We ran MACE-MPA-0 (machine-learned potential) on tetragonal AgHfPd2 (P4/mmm) and found that its lowest zone-centre optic mode frequency (negative when imaginary) is 89.01 1/cm.

When tetragonal NaH2N (P-42_1m) ((001)-plane biaxial strain: -1.5%) is calculated with DFT (LDA), the lowest zone-centre optic mode frequency (negative when imaginary) is 160.7 1/cm.